First-principles data

We ran PBE on WNbV2O8 (Pmmm) (remark: doubtful: the cell and its end members may not have kept one structure) and found that its mixing energy relative to WV3O8 and WNb3O8 in the Pmmm structure is 10.13 meV/atom.
When the (110) surface of rock-salt PbTe (Fm-3m) (4.6 Å film) is calculated with PBEsol, the average distance from each atom to its closest neighbor is 3.006 Å, the distance between the top and bottom atomic planes of the slab is 2.381 Å and the minimum interatomic distance is 3.006 Å.
When the (110) surface of Al3PN2 (Cmc21) (5.0 Å film) is calculated with LDA, the EA is 4.2 eV.
When the V_S^{0} defect (site 2 of 3) in ordered MoS1.5Se0.5 (P3m1) (24-atom supercell, elemental reference states) is calculated with PBE (remark: doubtful: it includes the strain energy of another functional's geometry), the E_f is 2.7 eV.